Computed values

DFT (PBEsol) gives Ba1 Bi1 Pt1 [P-6m2] (wavelength: 633, thickness: 10) a CIE 1976 colour parameter b* of 14, a CIE 1976 a,b chroma of 15, a solar absorptance αs (flat surface) of 53 %, a visible light transmission (VLT) at 10 nm film thickness of 48 %, a spectral width of the hyperbolic region of 0.00 eV and an absolute reflectance anisotropy between polarizations at 633 nm of 31 points.
DFT (r2SCAN) predicts that NaMg2Pd2Pt [P4/mmm] (wavelength: 633, thickness: 10) has a CIE 1976 colour parameter b* of 3, a CIE 1976 a,b chroma of 3, a solar absorptance αs (flat surface) of 32 %, a visible light transmission (VLT) at 10 nm film thickness of 32 %, a spectral width of the hyperbolic region of 0.00 eV and an absolute reflectance anisotropy between polarizations at 633 nm of 7 points.
DFT (r2SCAN) gives Bi3 Li4 Pt3 [Imm2] (wavelength: 633, thickness: 10) a CIE 1976 colour parameter b* of 33, a CIE 1976 a,b chroma of 34, a solar absorptance αs (flat surface) of 35 %, a visible light transmission (VLT) at 10 nm film thickness of 60 %, a spectral width of the hyperbolic region of 0.00 eV and an absolute reflectance anisotropy between polarizations at 633 nm of 4 points.
DFT (r2SCAN) predicts that Rh5Zn2Ga37 [P422] (wavelength: 633, thickness: 10) has a CIE 1976 colour parameter b* of 1, a CIE 1976 a,b chroma of 1, a solar absorptance αs (flat surface) of 28 %, a visible light transmission (VLT) at 10 nm film thickness of 12 %, a spectral width of the hyperbolic region of 0.00 eV and an absolute reflectance anisotropy between polarizations at 633 nm of 3 points.
DFT (PBE) gives Na4 Se1 Tl1 [Cmcm] (wavelength: 633, thickness: 10) a CIE 1976 colour parameter b* of 5, a CIE 1976 a,b chroma of 8, a solar absorptance αs (flat surface) of 47 %, a visible light transmittance of a 10 nm thick film of 41 % and a spectral width of the hyperbolic region of 1.08 eV.
DFT (PBEsol) gives In3 Li1 Mg2 [Pmma] (wavelength: 250, thickness: 10) a CIE 1976 colour parameter b* of 0.00, a CIE 1976 a,b chroma of 0.00, a solar absorptance αs (flat surface) of 15 %, a visible light transmission (VLT) at 10 nm film thickness of 19 %, a spectral width of the hyperbolic region of 0.00 eV and an absolute reflectance anisotropy between polarizations at 250 nm of 4 points.
DFT (r2SCAN) gives Se3 Te1 Y2 [Imm2] (wavelength: 633, thickness: 10) a CIE 1976 colour parameter b* of 19, a CIE 1976 a,b chroma of 19, a solar absorptance αs (flat surface) of 63 %, a visible light transmission (VLT) at 10 nm film thickness of 76 %, a spectral width of the hyperbolic region of 1.89 eV and an absolute reflectance anisotropy between polarizations at 633 nm of 41 points.
DFT (r2SCAN) predicts that Mg1 Pt1 Sn1 [R-3m] (wavelength: 633, thickness: 10) has a CIE 1976 colour parameter b* of 16, a CIE 1976 a,b chroma of 18, a solar absorptance αs (flat surface) of 31 %, a visible light transmission (VLT) at 10 nm film thickness of 44 %, a spectral width of the hyperbolic region of 0.00 eV and an absolute reflectance anisotropy between polarizations at 633 nm of 12 points.
DFT (PBEsol) gives Ca1 Ge1 Ni1 [Pnma] (wavelength: 350, thickness: 10) a CIE 1976 colour parameter b* of -1, a CIE 1976 a,b chroma of 3, a solar absorptance αs (flat surface) of 45 %, a visible light transmission (VLT) at 10 nm film thickness of 34 %, a spectral width of the hyperbolic region of 0.00 eV and an absolute reflectance anisotropy between polarizations at 350 nm of 3 points.
DFT (r2SCAN) gives O16 P4 Sr7 Ti9 [P4/mmm] (wavelength: 555, thickness: 200) a CIE 1976 colour parameter b* of -6, a CIE 1976 a,b chroma of 6, a solar absorptance αs (flat surface) of 73 %, a visible light transmission (VLT) at 200 nm film thickness of 6 %, a spectral width of the hyperbolic region of 0.00 eV and an absolute reflectance anisotropy between polarizations at 555 nm of 3 points.
r2SCAN+rVV10 gives C1 Na3 [P-3] (wavelength: 633, thickness: 10) a CIE 1976 colour parameter b* of 1, a CIE 1976 a,b chroma of 1, a solar absorptance αs (flat surface) of 7 %, a visible light transmission (VLT) at 10 nm film thickness of 81 %, a spectral width of the hyperbolic region of 0.13 eV and an absolute reflectance anisotropy between polarizations at 633 nm of 4 points.
DFT (PBEsol) gives Al1 C2 Sc1 Ta2 [P6_3/mmc] (wavelength: 633, thickness: 10) a CIE 1976 colour parameter b* of 7, a CIE 1976 a,b chroma of 7, a solar absorptance αs (flat surface) of 49 %, a visible light transmission (VLT) at 10 nm film thickness of 25 %, a spectral width of the hyperbolic region of 0.00 eV and an absolute reflectance anisotropy between polarizations at 633 nm of 0 points.
DFT (PBEsol) predicts that C1 Ru2 Si1 Y1 [Cmcm] (wavelength: 633, thickness: 10) has a CIE 1976 colour parameter b* of 3, a CIE 1976 a,b chroma of 3, a solar absorptance αs (flat surface) of 46 %, a visible light transmission (VLT) at 10 nm film thickness of 24 %, a spectral width of the hyperbolic region of 0.00 eV and an absolute reflectance anisotropy between polarizations at 633 nm of 16 points.
DFT (PBEsol) gives Al5 Pt4 Si3 [P-43m] (wavelength: 532, thickness: 10) a CIE 1976 colour parameter b* of 19, a CIE 1976 a,b chroma of 35, a solar absorptance αs (flat surface) of 30 %, a visible light transmission (VLT) at 10 nm film thickness of 67 %, a spectral width of the hyperbolic region of 0.00 eV and an absolute reflectance anisotropy between polarizations at 532 nm of 0 points.
DFT (PBE) predicts that Os2ZrAl [Fm-3m] (wavelength: 633, thickness: 10) has a CIE 1976 colour parameter b* of 10, a CIE 1976 a,b chroma of 11, a solar absorptance αs (flat surface) of 48 %, a visible light transmittance of a 10 nm thick film of 15 % and a spectral width of the hyperbolic region of 0.00 eV.
DFT (r2SCAN) gives Ac2 Bi1 Po1 [P4/mmm] (wavelength: 633, thickness: 10) a CIE 1976 colour parameter b* of -3, a CIE 1976 a,b chroma of 3, a solar absorptance αs (flat surface) of 64 %, a visible light transmittance of a 10 nm thick film of 52 % and a spectral width of the hyperbolic region of 0.00 eV.
DFT (PBEsol) predicts that C2 Sc1 U1 [R-3m] (wavelength: 633, thickness: 10) has a CIE 1976 colour parameter b* of 3, a CIE 1976 a,b chroma of 3, a solar absorptance αs (flat surface) of 54 %, a visible light transmission (VLT) at 10 nm film thickness of 27 %, a spectral width of the hyperbolic region of 0.00 eV and an absolute reflectance anisotropy between polarizations at 633 nm of 14 points.
DFT (PBEsol) predicts that Hg2 Mg3 Sn1 [Pmma] (wavelength: 250, thickness: 10) has a CIE 1976 colour parameter b* of -1, a CIE 1976 a,b chroma of 7, a solar absorptance αs (flat surface) of 15 %, a visible light transmission (VLT) at 10 nm film thickness of 24 %, a spectral width of the hyperbolic region of 0.00 eV and an absolute reflectance anisotropy between polarizations at 250 nm of 5 points.
DFT (PBEsol) predicts that Chevrel LiMo6S8 (wavelength: 555, thickness: 200) has a CIE 1976 colour parameter b* of 1, a CIE 1976 a,b chroma of 1, a solar absorptance αs (flat surface) of 57 %, a visible light transmission (VLT) at 200 nm film thickness of 0.0 %, a spectral width of the hyperbolic region of 0.00 eV and an absolute reflectance anisotropy between polarizations at 555 nm of 1 points.
DFT (r2SCAN) gives Al4 Ca1 [I4/mmm] (wavelength: 260, thickness: 10) a CIE 1976 colour parameter b* of -7, a CIE 1976 a,b chroma of 7, a solar absorptance αs (flat surface) of 38 %, a visible light transmission (VLT) at 10 nm film thickness of 12 %, a spectral width of the hyperbolic region of 0.16 eV and an absolute reflectance anisotropy between polarizations at 260 nm of 5 points.
DFT (r2SCAN) predicts that Ag1 In24 Rh4 Sn4 [P4/m] (wavelength: 633, thickness: 10) has a CIE 1976 colour parameter b* of 1, a CIE 1976 a,b chroma of 1, a solar absorptance αs (flat surface) of 30 %, a visible light transmission (VLT) at 10 nm film thickness of 15 %, a spectral width of the hyperbolic region of 0.00 eV and an absolute reflectance anisotropy between polarizations at 633 nm of 1 points.
DFT (PBEsol) predicts that CaMgAg [Pnma] (wavelength: 350, thickness: 10) has a CIE 1976 colour parameter b* of 4, a CIE 1976 a,b chroma of 4, a solar absorptance αs (flat surface) of 21 %, a visible light transmission (VLT) at 10 nm film thickness of 43 %, a spectral width of the hyperbolic region of 0.00 eV and an absolute reflectance anisotropy between polarizations at 350 nm of 11 points.
DFT (PBEsol) gives Al2 Ba1 Mg3 [P6/mmm] (wavelength: 250, thickness: 10) a CIE 1976 colour parameter b* of -3, a CIE 1976 a,b chroma of 3, a solar absorptance αs (flat surface) of 30 %, a visible light transmission (VLT) at 10 nm film thickness of 21 %, a spectral width of the hyperbolic region of 0.00 eV and an absolute reflectance anisotropy between polarizations at 250 nm of 1 points.
r2SCAN+rVV10 gives Lu3 Ni3 Pb2 [Cmcm] (wavelength: 633, thickness: 10) a CIE 1976 colour parameter b* of 5, a CIE 1976 a,b chroma of 5, a solar absorptance αs (flat surface) of 38 %, a visible light transmission (VLT) at 10 nm film thickness of 29 %, a spectral width of the hyperbolic region of 0.00 eV and an absolute reflectance anisotropy between polarizations at 633 nm of 20 points.
DFT (PBEsol) gives MgTiPt2 [Fm-3m] (wavelength: 633, thickness: 10) a CIE 1976 colour parameter b* of 8, a CIE 1976 a,b chroma of 8, a solar absorptance αs (flat surface) of 40 %, a visible light transmission (VLT) at 10 nm film thickness of 32 %, a spectral width of the hyperbolic region of 0.00 eV and an absolute reflectance anisotropy between polarizations at 633 nm of 0 points.
DFT (PBEsol) gives N1 Te1 Th1 [P4/nmm] (wavelength: 633, thickness: 10) a CIE 1976 colour parameter b* of -2, a CIE 1976 a,b chroma of 28, a solar absorptance αs (flat surface) of 46 %, a visible light transmission (VLT) at 10 nm film thickness of 73 %, a spectral width of the hyperbolic region of 1.72 eV and an absolute reflectance anisotropy between polarizations at 633 nm of 31 points.
DFT (r2SCAN) gives SrPt2Ga2 [P4/nmm] (wavelength: 633, thickness: 10) a CIE 1976 colour parameter b* of 6, a CIE 1976 a,b chroma of 6, a solar absorptance αs (flat surface) of 32 %, a visible light transmission (VLT) at 10 nm film thickness of 34 %, a spectral width of the hyperbolic region of 0.00 eV and an absolute reflectance anisotropy between polarizations at 633 nm of 16 points.
DFT (PBEsol) gives LiMg2Ga2 [R-3m] (wavelength: 250, thickness: 10) a CIE 1976 colour parameter b* of 0.00, a CIE 1976 a,b chroma of 0.00, a solar absorptance αs (flat surface) of 17 %, a visible light transmission (VLT) at 10 nm film thickness of 17 %, a spectral width of the hyperbolic region of 0.00 eV and an absolute reflectance anisotropy between polarizations at 250 nm of 5 points.
r2SCAN+rVV10 predicts that Ge3 Na3 Ni1 [Cmcm] (wavelength: 633, thickness: 10) has a CIE 1976 colour parameter b* of 10, a CIE 1976 a,b chroma of 10, a solar absorptance αs (flat surface) of 58 %, a visible light transmission (VLT) at 10 nm film thickness of 46 %, a spectral width of the hyperbolic region of 0.60 eV and an absolute reflectance anisotropy between polarizations at 633 nm of 24 points.
DFT (PBEsol) gives SrCa2Pd [Cmcm] (wavelength: 532, thickness: 10) a CIE 1976 colour parameter b* of 17, a CIE 1976 a,b chroma of 17, a solar absorptance αs (flat surface) of 37 %, a visible light transmission (VLT) at 10 nm film thickness of 51 %, a spectral width of the hyperbolic region of 0.00 eV and an absolute reflectance anisotropy between polarizations at 532 nm of 10 points.
DFT (r2SCAN) gives PbMo6S8 Chevrel phase (wavelength: 555, thickness: 200) a CIE 1976 colour parameter b* of 1, a CIE 1976 a,b chroma of 1, a solar absorptance αs (flat surface) of 60 %, a visible light transmission (VLT) at 200 nm film thickness of 0.0 %, a spectral width of the hyperbolic region of 0.00 eV and an absolute reflectance anisotropy between polarizations at 555 nm of 5 points.
DFT (PBEsol) predicts that NaBaSb6 [Fm-3m] (wavelength: 633, thickness: 10) has a CIE 1976 colour parameter b* of 2, a CIE 1976 a,b chroma of 2, a solar absorptance αs (flat surface) of 20 %, a visible light transmission (VLT) at 10 nm film thickness of 21 %, a spectral width of the hyperbolic region of 0.00 eV and an absolute reflectance anisotropy between polarizations at 633 nm of 0 points.